First-principles data

When the reaction MoO2Cl2 → MoO2Cl* + Cl* (dissociative adsorption) on bare GaAs(110) facet (1.35 nm² simulation cell) is calculated with HSE06-D3(BJ)//r²SCAN+rVV10 (remark: not checked against measurements), the adsorption energy before reaction (negative if bound) is -1.60 eV and the reaction energy (from the separated reactants to the product) is -1.99 eV.
We ran ωB97M-V without VV10//ωB97X-D3(BJ) on gaseous SiH2Cl (name: chlorosilyl radical) (remark: not checked against measurements) and found that its mean static electronic polarizability is 6.79 Å³.
When interstitial H next to interstitial H in β-Si3N4 (P63/m) (charge 0) is calculated with r²SCAN (remark: such values missed their lab check; the frozen core may make Si's shifts 10 to 20% too large), the initial-state Si 2p binding-energy shift from the perfect crystal (mean over 3 atoms 2.7 Å from the defect's centre) is 0.01 eV, the initial-state Si 2p binding-energy shift from the perfect crystal (mean over 2 atoms 3.1 Å from the defect's centre) is 0.01 eV and the initial-state Si 2p binding-energy shift from the perfect crystal (one atom 3.9 Å from the defect's centre) is 0.02 eV.
We ran rev-vdW-DF2 on the reaction Ni(CH2CHCH2)(Cp)* → Ni(CH2CHCH2)* + (Cp)* on Si-terminated NiSi2(111) (remark: DFT didn't follow the whole path) and found that its Ni-C distance in the transition state (breaking bond) is 2.10 Å, its magnitude of the transition state's imaginary frequency (rigid slab) is 67 cm-1, its net Bader charge on the adsorbate in the transition state is -0.67 e and its zero-point correction to the forward barrier is -0.03 eV.
When Si-doped tetragonal HfO2 (P42/nmc) with 6.25% of the cation sites substituted (εxx = εyy = +3% referred to the polar phase's (001) plane, this phase's own lowest-energy orientation, one SQS realization, Hf30Si2O64) is calculated with r²SCAN+rVV10 (remark: not checked against measurements; the tetragonal cell is distorted, and is tetragonal only on average), the computed band gap (counting any defect levels) is 4.9 eV.
We ran a collision-limit estimate on r²SCAN-D4//PBE0-D3(BJ) on the gas-phase reaction [MoOF4]2 → 2 MoOF4 (remark: not checked against measurements; at the collision or kT/h limit) and found that its log10 of an upper bound on the high-pressure rate constant in s⁻¹ (300 °C) is 13.1 and its log10 of an upper bound on the high-pressure rate constant in s⁻¹ (400 °C) is 13.1.
We ran RPBE ΔSCF on r²SCAN+rVV10 geometries on a surface Rh atom (bonded to H and 9 Rh, and to C of the adsorbate; 0.1 Å above the adsorbate-free surface's top heavy atom) beside reacted GaMe3 (split into CH3Ga (on Rh) and 2 × CH3 (on Rh)) on clean Rh(111) (areal coverage of 1.01 per square nanometer) (remark: its lab check passed, but had no case like this; other products may be lower) and found that its core-level Rh 3d5/2 binding energy (from the Fermi level, calibrated to one measured line) is 307.06 eV and its core-level Rh 3d5/2 binding-energy shift (relative to the substrate's own line) is -0.16 eV.
When gaseous SbH2(tBu) (name: (tert-butyl)dihydridoantimony) is calculated with ωB97M-V//ωB97X-D3(BJ), the Sb 5p share of the orbital emptied by vertical ionization is 58 %, the C 2p share of the orbital emptied by vertical ionization is 22 %, the H 1s share of the orbital emptied by vertical ionization is 9 %, the Sb 5s share of the orbital emptied by vertical ionization is 9 % and the root-mean-square radius of the orbital emptied by vertical ionization is 2.0 Å.
We ran transition-state theory on optB88-vdW//r²SCAN+rVV10 on the reaction Ru(EtCp)2 → Ru(EtCp)* + EtCp* (Ru(EtCp)2 = bis(ethylcyclopentadienyl)ruthenium) on Ru(0001) surface with a full monolayer of hydrogen adsorbed at fcc sites (at a gas pressure of 10 Pa, in a 1.01 nm² simulation cell) (remark: r2SCAN+rVV10 missed its lab check on sticking probabilities; another reaction may be faster; crowded by its periodic images; the saddle may be that of another motion; with estimated vibrations) and found that its log10 of the rate constant of the reaction from the adsorbed state in s⁻¹ (250 °C) is -6.3.
We ran r²SCAN+rVV10 on the reaction SiH2Cl2(g) + H* → SiHCl2* + H2(g) (exchange with a surface group; the two bonds swap partners) at a surface Ge atom on Ge(110) surface covered with adsorbed hydrogen (1.36 nm² simulation cell) (remark: not checked against measurements) and found that its activation barrier (from the adsorbed state) is 2.12 eV, its transition-state energy (relative to the separated reactants) is 1.89 eV, its reverse barrier (from the adsorbed products) is 2.28 eV and its overall barrier (largest rise from any state to a later one, desorption included) is 2.12 eV.
We ran HSE06 on a Ga-on-N antisite defect in GaN (gallium(III) nitride) (most stable geometry for each charge state) (remark: not checked against measurements) and found that its relaxation volume (charge 0) is 18.6 Å³, its slope of the formation energy with tensile biaxial strain in the (001) plane (charge 0) is -248 meV/% and its slope of the formation energy with tensile strain under uniaxial stress along [100] (charge 0) is -84 meV/%.
We ran HSE06 ΔSCF on r²SCAN+rVV10 geometries on a Si atom (in C3H9Si; bonded to 3 C, and to Ge of the surface) of reacted SiMe3Cl (split into C3H9Si (on Ge) and Cl (on Si)) on bare Si0.5Ge0.5(100) in the p(2×2) buckled-dimer reconstruction (areal coverage of 0.82 per square nanometer) (remark: its lab check passed, but had no case like this; one random arrangement of the alloy; other products may be lower) and found that its core-level Si 2p3/2 binding energy (from the vacuum level of the adsorbate-free surface, calibrated to one measured line) is 104.77 eV and its core-level Si 2p3/2 binding-energy shift (relative to the substrate's own line) is 0.54 eV.
When the gas-phase dissociative ionization e⁻ + GeH(OMe) → GeH⁺ + OCH3 + 2 e⁻ is calculated with ωB97M-V//ωB97X-D3(BJ) (remark: not checked against measurements), the thermochemical threshold energy at 0 K is 11.40 eV.
We ran ωB97M-V/SMD//B3LYP-D4 with no outer waters on the aqueous conversion of [CeF3(OH)]⁻ (tetrahedral, doublet) to [CeF3(OH)(H2O)]⁻ (trigonal bipyramidal, doublet) (liquid water as the balancing species) (remark: not checked against measurements) and found that its standard Gibbs energy change at 25 °C is 4.3 kJ/mol.
We ran rev-vdW-DF2 on r²SCAN+rVV10 geometries on one N2 molecule in a-SiO2 (most stable location in one simulation box, center-to-nearest-atom distance in undisturbed glass: 3.22 Å, shortest contact: N···O 3.15 Å) (remark: not checked against measurements; a learned potential made the glass) and found that its solution energy (from the free gas, negative if bound) is -0.28 eV.
When La at the Zr position in baddeleyite (zirconium oxide) (charge 0, spin 1/2, about C1 symmetry, nucleus: Zr with 7 O at 2.04 to 2.26 Å, 3.18 Å from the atom with the most spin) is calculated with HSE06 (remark: a lower, rearranged state exists; the isotropic part lacks core polarization), the axial ⁹¹Zr hyperfine coupling b (A∥ = a + 2b) is 0.16 MHz.
When a N–O defect pair (N_S–O_S) in molybdenite (molybdenum(IV) sulfide) (P6_3/mmc) (2H polytype, at the measured lattice, charge -1, atom: O with 3 Mo at 2.08 Å and 1 N at 2.39 Å, part of the defect) is calculated with r²SCAN, the Bader charge of O (ground state) is -1.02 e.
When NbNi3 (Pmmn) (relaxed using the r2SCAN functional, a the shortest axis and b the longest) is calculated with r²SCAN + Boltzmann transport with a constant relaxation time (remark: this method missed its lab check on Hall coefficients for a constant mean free path; a component's sign depends on the scattering that is assumed; so anisotropic that a polycrystal's value can lie far from the mean), the ordinary weak-field Hall coefficient at 295 K (negative if electron-like) (field along a) is 7.72 ×10⁻¹⁰ m³/C, the ordinary weak-field Hall coefficient at 295 K (negative if electron-like) (field along b) is 5.05 ×10⁻¹⁰ m³/C, the ordinary weak-field Hall coefficient at 295 K (negative if electron-like) (field along c) is 2.53 ×10⁻¹⁰ m³/C and the ordinary weak-field Hall coefficient at 295 K (negative if electron-like) (averaged over directions) is 5.10 ×10⁻¹⁰ m³/C.
We ran RPBE//rev-vdW-DF2 on Cl transfer from Al(Me-amd)Cl* to the Al/Ir-terminated IrAl(110) surface to give Al(Me-amd)* and Cl* (Me-amd: N,N'-dimethylacetamidinate) (remark: this method puts whole depositions too far uphill) and found that its reaction energy (each species adsorbed separately) is -0.29 eV.
We ran a collision-limit estimate on r²SCAN-D4//PBE0-D3(BJ) with Lindemann falloff on the gas-phase reaction CoCl2 → CoCl + Cl (remark: not checked against measurements) and found that its log10 of an upper bound on the rate constant in s⁻¹ (300 °C, in 100 Pa of N2) is -27.3.
We ran ωB97M-V//ωB97X-D3(BJ) on the gas-phase dissociative electron attachment e⁻ + FeCp(CO) → FeCp⁻ + CO (remark: not checked against measurements) and found that its thermochemical threshold energy at 0 K is 0.82 eV.
When a V_O in an m-HfO2(010) stack with Mo(110) electrodes on both sides and 5.6 excess O/nm² (at interface 1, 1.9 Å away from the last atomic plane of the electrode, bonded to 2×Hf and 1×Mo, 9.4×10¹³ cm⁻²) is calculated with HSE06 (remark: one site in one model; only its sign was checked against measurements), the shift of the electron barrier (positive if the effective work function rises) is -0.07 eV.
We ran r²SCAN+rVV10//rev-vdW-DF2 on the CH3CCH2N(CH3)CH3* fragmentation step giving N(CH3)2* + CH3CCH2* on a NiSi(111) slab with an Ni/Si mixed termination (remark: the same calculation in rev-vdW-DF2 missed its lab check) and found that its activation barrier from the adsorbed reactant is 1.14 eV.
When the decomposition of adsorbed SiH2Cl to adsorbed SiHCl and adsorbed H on silicon-terminated TiSi(210) (indexed with b < c < a) is calculated with RPBE//rev-vdW-DF2 (remark: not checked against measurements), the reaction energy (each species adsorbed separately) is 0.13 eV.